With DFT (PBE), we obtain for AgPd2AuIn2 (P3m1) (-0.8% biaxial strain in the (11-20) plane) a density of states within about 0.2 eV of the Fermi level of 0.371 states/eV per atom. Calculations on CoPd3Ni2Si3 (I-4m2) (at 12 GPa) with AM05 yield a density of states within about 0.2 eV of the Fermi level of 0.621 states/eV per atom. Calculations on tetragonal NbTaTiC3 (No. 107) (biaxially strained by -0.8% in the (001) plane) with DFT (PBEsol) yield a density of states within about 0.2 eV of the Fermi level of 0.321 states/eV per atom, an energy relative to the unstrained cell of 3.287 meV/atom and a mean in-plane stress, positive in tension of -6.383 GPa. Calculations on monoclinic Mo2NbTi (No. 12) (under +3% shear between [001] and [010]) with r2SCAN meta-GGA yield a density of states within about 0.2 eV of the Fermi level of 1.046 states/eV per atom, a mean Fermi velocity of 4.711 10⁵ m/s, an energy relative to the unstrained cell of 3.129 meV/atom and a shear stress of 2.061 GPa. With DFT (PBEsol), we obtain for monoclinic Zr3HfSi4 (No. 6) a density of states within about 0.2 eV of the Fermi level of 0.256 states/eV per atom. With DFT (PBEsol), we obtain for alpha-MnTe (P63/mmc) (-1% biaxial strain in the (0001) plane) (remark: doubtful) a density of states within about 0.2 eV of the Fermi level of 0.151 states/eV per atom. With LDA (VWN), we obtain for trigonal NiRu2Rh (No. 156) a density of states within about 0.2 eV of the Fermi level of 1.236 states/eV per atom and a mean Fermi velocity of 3.304 10⁵ m/s. With DFT (PBE), we obtain for trigonal AuSbSn2 (No. 164) a density of states within about 0.2 eV of the Fermi level of 0.474 states/eV per atom. Calculations on monoclinic Ni2CoHfSi4 (No. 6) (uniaxial strain ∥ [100]: -1%) with LAK yield a density of states within about 0.2 eV of the Fermi level of 0.447 states/eV per atom. With PBEsol+D3, we obtain for AuBiPI (R3m) a density of states within about 0.2 eV of the Fermi level of 0.138 states/eV per atom. With DFT (PBEsol), we obtain for CSi5 (Imm2) (at 2 GPa) a density of states within about 0.2 eV of the Fermi level of 0.082 states/eV per atom. Calculations on tetragonal Ti5Se4 (No. 87) (biaxially strained by -1.5% in the (001) plane) with r2SCAN meta-GGA yield a density of states within about 0.2 eV of the Fermi level of 0.663 states/eV per atom, an energy relative to the unstrained cell of 4.908 meV/atom and a mean in-plane stress, positive in tension of -3.045 GPa. Calculations on tetragonal Ni2NCl (No. 115) with DFT (PBEsol) yield a density of states within about 0.2 eV of the Fermi level of 0.547 states/eV per atom and a mean Fermi velocity of 1.458 10⁵ m/s. With LDA (VWN), we obtain for rhombohedral AlScAs2 (No. 166) a density of states within about 0.2 eV of the Fermi level of 0.204 states/eV per atom and a mean Fermi velocity of 4.790 10⁵ m/s. With r2SCAN meta-GGA, we obtain for tetragonal Pt2Co3Fe5 (No. 123) a density of states within about 0.2 eV of the Fermi level of 0.498 states/eV per atom, a spin polarisation near the Fermi level of -49.49 % and a largest spin moment on one atom of 3.051 μB. Calculations on orthorhombic Mo3Ti (No. 65) with r2SCAN meta-GGA yield a density of states within about 0.2 eV of the Fermi level of 0.837 states/eV per atom and a mean Fermi velocity of 4.493 10⁵ m/s. Calculations on monoclinic SnHfSe2Te2 (No. 6) (biaxially strained by +1.2% in the (100) plane) with rev-vdW-DF2 yield a density of states within about 0.2 eV of the Fermi level of 0.332 states/eV per atom, an energy relative to the unstrained cell of 2.047 meV/atom and a mean in-plane stress, positive in tension of 0.880 GPa. Calculations on tetragonal ScMg2PO2 (No. 139) with DFT (PBE) yield a density of states within about 0.2 eV of the Fermi level of 0.018 states/eV per atom. In experiments on Pt (Fm-3m), the shear modulus is 61 GPa (fcc, commercial purity), the Young's modulus is 170 GPa (polycrystal, wire), the C11 is 346.7 GPa (single crystal, 300 K) and the C12 is 250.7 GPa (fcc, 298 K). With TPSS, we obtain for face-centered cubic Pt a density of states within about 0.2 eV of the Fermi level of 1.809 states/eV per atom, a mean Fermi velocity of 4.232 10⁵ m/s, a shear modulus (Hill average) of 59.89 GPa, a Young's modulus (Hill average) of 167.4 GPa, an elastic constant C11 of 332.4 GPa and an elastic constant C12 of 242.5 GPa. With WC, we obtain for monoclinic Ti3ZrN4 (No. 12) a density of states within about 0.2 eV of the Fermi level of 0.404 states/eV per atom. With r2SCAN meta-GGA, we obtain for monoclinic WNbTaSi6 (No. 3) a density of states within about 0.2 eV of the Fermi level of 0.271 states/eV per atom. Calculations on hexagonal NbP (No. 187) ((10-10) plane strained biaxially by -2.25%, remaining dimensions unchanged) with r2SCAN meta-GGA yield a density of states within about 0.2 eV of the Fermi level of 0.259 states/eV per atom, a mean Fermi velocity of 3.532 10⁵ m/s, an energy relative to the unstrained cell of 26.95 meV/atom and a mean in-plane stress, positive in tension of -12.14 GPa. Measurements on CoSi2 (Fm-3m) find a Young's modulus of 160 GPa, a C11 of 225 GPa (single crystal, 298 K, ultrasonic) and a C12 of 138 GPa (single crystal, 298 K, ultrasonic). With optB88-vdW, we obtain for fluorite-type CoSi2 a density of states within about 0.2 eV of the Fermi level of 0.359 states/eV per atom, a mean Fermi velocity of 7.301 10⁵ m/s, a shear modulus (Hill average) of 62.12 GPa, a Young's modulus (Hill average) of 164.9 GPa, an elastic constant C11 of 217.7 GPa and an elastic constant C12 of 130.2 GPa. With DFT-LDA, we obtain for monoclinic PdPtGe2 (No. 4) a density of states within about 0.2 eV of the Fermi level of 0.288 states/eV per atom. Calculations on Ta2Nb2CN3 (C2/m) with AM05 yield a density of states within about 0.2 eV of the Fermi level of 0.305 states/eV per atom. Calculations on orthorhombic IrCoGeSi (No. 31) with DFT (PBE) yield a density of states within about 0.2 eV of the Fermi level of 0.516 states/eV per atom. Calculations on Ti3W2Cu5 (P3m1) (at 10 GPa) with r2SCAN meta-GGA (remark: doubtful: the average over energy may be far from the value at the Fermi level itself, and can even change the other way) yield a density of states within about 0.2 eV of the Fermi level of 0.852 states/eV per atom. With r2SCAN meta-GGA, we obtain for tetragonal Al2NiTi (No. 139) a density of states within about 0.2 eV of the Fermi level of 0.639 states/eV per atom, a mean Fermi velocity of 3.189 10⁵ m/s, a spin polarisation near the Fermi level of 47.79 % and a largest spin moment on one atom of 1.183 μB. Calculations on monoclinic Pt2Co2GeSi3 (No. 6) with r2SCAN meta-GGA yield a density of states within about 0.2 eV of the Fermi level of 0.199 states/eV per atom. Calculations on cubic ZnAu3 (No. 221) with DFT (PBE) yield a density of states within about 0.2 eV of the Fermi level of 0.325 states/eV per atom, a mean Fermi velocity of 9.968 10⁵ m/s, a shear modulus (Hill average) of 21.93 GPa, a Young's modulus (Hill average) of 62.38 GPa, an elastic constant C11 of 145.7 GPa and an elastic constant C12 of 127.0 GPa. Calculations on trigonal VMoS2Se2 (No. 156) ((0001) plane strained biaxially by +3%, remaining dimensions unchanged) with PBE+D3(BJ) (remark: doubtful: the average over energy may be far from the value at the Fermi level itself, and can even change the other way) yield a density of states within about 0.2 eV of the Fermi level of 0.291 states/eV per atom and a spin polarisation near the Fermi level of -53.61 %. With DFT-LDA, we obtain for δ′-NbN a density of states within about 0.2 eV of the Fermi level of 0.205 states/eV per atom and a mean Fermi velocity of 4.723 10⁵ m/s.